Simulation summary

## interstitial H at the (011) twin boundary in monoclinic HfO2, charge +1, one solute atom per 1.13 nm²
r²SCAN results
remark: not checked against measurements; no finite-size charge correction; the two grains differ in potential
segregation energy from an interstitial site in bulk HfO2 (negative if bound) (most stable site): -0.36 eV

## gaseous GaBr2I, name: dibromoiodogallium
binary-encounter-Bethe (BEB) theory on G0W0 levels//ωB97X-D3(BJ) results
remark: not checked against measurements
electron-impact ionization rate coefficient (Maxwellian electrons, kT = 2 eV): 5.6e-16 m³/s
electron-impact ionization rate coefficient (Maxwellian electrons, kT = 3 eV): 4.7e-15 m³/s
electron-impact ionization rate coefficient (Maxwellian electrons, kT = 5 eV): 2.9e-14 m³/s
electron-impact ionization rate coefficient (Maxwellian electrons, kT = 10 eV): 1.3e-13 m³/s

## a-In–Ga–Zn–O with cation ratio In:Ga:Zn = 5:1:6, Zn atom (bonded to 4 O at 1.92 to 1.99 Å), defect-free, quenched sample 5
HSE06 on r2SCAN geometries results
remark: such values missed their lab check; a learned potential made the glass
quadrupole coupling C_Q of ⁶⁷Zn: 20.8 MHz

## rock-salt MgO, Ni_{Mg} defect, net spin 2 μB at charge 0 and 1 μB at charge -1
HSE06 results
remark: such values missed their lab check
emission width at 0 K (hole capture at charge -1): 0.73 eV

## Cl-terminated Si(111) (one Cl per surface Si atom), one impact of a neutral 50 eV Ar atom, incident along the normal, aimed at a point 0.1 Å from the highest Si atom, on a line that passes 0.10 Å from Cl 2.1 Å above the top and 0.10 Å from Si at the top, slab at 0 K
r2SCAN molecular dynamics results
remark: not checked against measurements; the slab is thin for this impact; one trajectory, not a mean
number of the slab's bonds left broken (between the atoms that remain, after relaxing): 5
number of new bonds in the slab (between the atoms that remain, after relaxing): 6

## ordered Mg₀.₂₅Zn₀.₇₅Se in P-43m, #215, P_{Se} defect, an ordered alloy
HSE06 results
remark: not checked against measurements
zero phonon line (electron capture at charge 0): 1.90 eV
relaxation energy (electron capture at charge 0): 0.47 eV
mean phonon energy (electron capture at charge 0): 32 meV
lower bound on the Huang Rhys factor (electron capture at charge 0): 14.9
classical barrier to nonradiative capture (electron capture at charge 0): 1.07 eV
emission peak if radiative (electron capture at charge 0): 1.42 eV

## lone Zr adatom on the dehydroxylated, siloxane-reconstructed α-quartz SiO₂(0001) surface
transition-state theory on r2SCAN+rVV10 results
remark: this method missed its lab check on barriers; the search for paths was incomplete; only a scale, as the barrier is under 3 kT
rate per path of hopping in the easiest direction (250 °C): 1.7e+11 s⁻¹
rate per path of hopping in the easiest direction (400 °C): 3.4e+11 s⁻¹

## vitreous As₂Se₃, reaction As-Se + HF → As-F + H-Se of one molecule with one As-Se bond, at one 2.41 Å bond picked for a low transition state, with the attacked As bonded to 3 Se, and the leaving Se to 2 As at an angle of 89° to the bond
rev-vdW-DF2 on r2SCAN+rVV10 geometries results
remark: barely checked against measurements; a learned potential made the glass; probably about 0.2 eV too low, to judge by coupled cluster on molecules
transition-state energy (relative to the free gas and the empty glass): 0.41 eV
activation barrier (from the molecule's lowest state beside the bond): 0.84 eV

## amorphous ternary oxide containing indium and zinc in a mole ratio of 2 to 1, O atom (bonded to 1 In and 3 Zn; 3.13 Å from the defect) at an O vacancy (charge 0; the missing O was bonded to 1 In and 3 Zn; nearest metals Zn at 1.9 Å, In at 2.2 Å, Zn at 2.3 Å, Zn at 2.3 Å and In at 3.3 Å)
LAK on r2SCAN geometries results
remark: such values missed their lab check; a learned potential made the glass; includes a lasting rearrangement of the glass
quadrupole coupling C_Q of ¹⁷O: 2.71 MHz

## surface reaction CH₃CH(CH₃)OH* → CH₃C(CH₃)OH* + H* on the (110) face of molybdenum with 1.1 preadsorbed C6H5CH3 per nm², 1.75 nm² cell
RPBE//rev-vdW-DF2 results
remark: any barrier to entering the layer is left out
energy of the transition state relative to the gas-phase reactant: 1.11 eV

## amorphous ternary oxide containing gallium and zinc in a mole ratio of 5 to 1, Ga atom (bonded to 4 O; to 5 O without the defect; 3.84 Å from the defect) at an O vacancy (charge +2; the missing O was bonded to 3 Ga; nearest metals Ga at 2.0 Å, Ga at 2.2 Å, Ga at 2.2 Å, Ga at 3.1 Å and Ga at 3.6 Å)
HSE06 on r2SCAN geometries results
remark: such values missed their lab check; a learned potential made the glass
quadrupole coupling C_Q of ⁷¹Ga: 34.4 MHz

## m-ZrO₂, Hg_{Zr} defect, charge -1, spin 1/2, about C1 symmetry, nucleus: O with 3 Zr at 2.05 to 2.16 Å, 2.68 Å from the atom with the most spin
HSE06 results
remark: this charge is never the stable one
isotropic ¹⁷O hyperfine coupling a: -3.82 MHz
axial ¹⁷O hyperfine coupling b (A∥ = a + 2b): -4.30 MHz
quadrupole coupling eQVzz/h of ¹⁷O: -0.50 MHz
field-gradient asymmetry η: 0.79
net spin on the atom (in its Voronoi cell): 0.024 electrons
net s spin on the atom (in its PAW sphere): 0.001 electrons

## amorphous In-Ga oxide (In:Ga = 1:2), O atom (bonded to 1 In and 2 Ga; 3.37 Å from the defect) at interstitial H (charge -1; as a hydroxyl; nearest metals Ga at 2.5 Å, In at 2.6 Å, Ga at 2.8 Å, In at 2.9 Å and Ga at 2.9 Å)
HSE06 on r2SCAN geometries results
remark: such values missed their lab check; a learned potential made the glass; metals trap two of the electrons, and in HSE06 such forms are almost never as stable as charge +1; includes a lasting rearrangement of the glass
quadrupole coupling C_Q of ¹⁷O: 5.96 MHz

## reaction chd* → cyclo[CH2CHCHCHCHCH]* + H* on Ir(111) precovered with 1.9 (MeCp) per nm², 1.61 nm² cell, chd: 1,3-cyclohexadiene
RPBE//rev-vdW-DF2 results
activation barrier from the adsorbed reactant: 0.81 eV

## magnesium- and titanium-codoped wurtzite AlN, with 8.33% and 8.33% of cation sites occupied, respectively, (0001) film at +1% biaxial strain, one quasi-random Al40Mg4Ti4N48 cell, uniform polarization reversal through the layered hexagonal structure
HSE06 on r2SCAN+rVV10 geometries results
calculated band gap (at the transition state): 2.22 eV

## reaction ZrCp2Cl* → ZrCpCl* + (Cp)* on Al-terminated D023-ZrAl3(110)
harmonic transition-state theory on rev-vdW-DF2 results
remark: this method missed its lab check on barriers; the barrier may be far too high, as the path may not begin at the reactant's lowest pose
log10 of the forward rate constant in s⁻¹ (200 °C): 5.6
log10 of the forward rate constant in s⁻¹ (300 °C): 6.9
log10 of the forward rate constant in s⁻¹ (400 °C): 7.9
log10 of the backward rate constant in s⁻¹ (300 °C, per site at unit coverages): 3.9

## reaction OH* → H* + O* on Si-terminated Mo₃Si(110) precovered with 17.7 Si per nm², 1.35 nm² cell
harmonic transition-state theory on r2SCAN+rVV10//rev-vdW-DF2 results
remark: the same calculation in rev-vdW-DF2 missed its lab check on clean surfaces' barriers; the surface itself rearranges; the layer rearranges into a lower form than its reference; the search may have missed a lower arrangement of the layer; the barrier may be too low, as DFT didn't follow the whole path
log10 of the backward rate constant in s⁻¹ (300 °C, per site at unit coverages): -2.4

## amorphous Ga-Zn oxide (Ga:Zn = 1:2), Zn atom (bonded to 4 O; 2.76 Å from the defect) at interstitial H (charge -1; as a hydroxyl; nearest metals Ga at 2.3 Å, Zn at 2.4 Å, Ga at 2.6 Å, Ga at 2.7 Å and Zn at 2.8 Å)
r²SCAN results
remark: not checked against measurements; a learned potential made the glass; it may ionize in a larger cell; metals trap two of the electrons, and in HSE06 such forms are almost never as stable as charge +1; without the cell's charged background, about 0.2 eV higher per unit of positive charge; with the core hole its sign may differ
initial-state Zn 1s binding-energy shift (relative to its element's mean in the defect-free film): 0.45 eV
initial-state Zn 1s binding-energy shift (relative to the same atom without the defect): 0.15 eV

## rock-salt PbSe, F_{Se} defect, with the pure elements as reservoirs
r2SCAN+rVV10 with HSE06 band edges results
remark: not checked against measurements
formation energy with Fermi level in mid gap: -1.88 eV
most stable charge with Fermi level in mid gap: 1 e

## PtF(ad) + H(ad) → Pt(ad) + HF(ad) on Pt(111)
optB88-vdW//rev-vdW-DF2 results
remark: this method puts whole depositions too far uphill
reaction energy (each species adsorbed separately): 0.38 eV

## reaction Ru(chd)(CO)3* → Ru(CO)3* + chd* on Ru(10-15) precovered with 5.9 CO per nm², 1.69 nm² cell, chd: 1,3-cyclohexadiene
harmonic transition-state theory on RPBE//rev-vdW-DF2 results
remark: the barrier may be far too high, as the path may not begin at the reactant's lowest pose; any barrier to entering the layer is left out; may be too fast, as any rise to the separated fragments isn't counted; DFT didn't follow the whole path
log10 of the reaction probability per collision from the gas (300 °C, if the layer doesn't block it): -19.9

## O vacancy with added H near the Al₂O₃/As-terminated GaAs(001) interface, 1.8 Å into the amorphous Al2O3 from interface 1, the upper As-terminated (001) face of GaAs against Al2O3
HISS results
remark: one site in one model; one charge is only metastable; its depth differs with its charge; the same calculation in HSE06 missed its lab check
transition level above valence band of GaAs (0/-1): -0.07 eV

## the reaction SiH3Cl* → SiH2Cl* + H* on Co/Si-terminated CoSi(100) precovered with 0.6 iPr-dad per nm², 1.56 nm² cell, iPr-dad: 1,4-diisopropyl-1,4-diazabutadiene
harmonic transition-state theory on r2SCAN+rVV10//rev-vdW-DF2 results
remark: the same calculation in rev-vdW-DF2 missed its lab check on clean surfaces' barriers; it may split as it lands; the slab's lower magnetic state isn't used
log10 of the forward rate constant in s⁻¹ (200 °C): 10.1
log10 of the forward rate constant in s⁻¹ (300 °C): 10.7
log10 of the forward rate constant in s⁻¹ (400 °C): 11.1

## Ru₂Al₃ in I4/mmm, #139, Pᵢ defect, under 1 bar of P2, if no compound forms
r2SCAN+rVV10 on rescaled r2SCAN geometries results
remark: not checked against measurements
log10 of the solubility in P atoms per host atom (100 °C): -26.4
log10 of the solubility in P atoms per host atom (400 °C): -17.1
log10 of the solubility in P atoms per host atom (800 °C): -12.7